Crystal; Symmetry; Case; Method; Full-core-hole (FCH) Si 1s photoabsorption cross section at the lowest-energy peak [Mb]
Mn3Hf2SiH3; R3m; element: Si, hole: whole; r2SCAN, with a whole hole; 0.290